Calculated properties

When substitutional vanadium on the aluminum site in Ga7AlAs8 [F-43m] (chemically ordered alloy) is calculated with DD-RSH-CAM (remark: this method missed its lab check on levels), the emission FWHM at room temperature for hole capture in charge state -1 is 0.24 eV.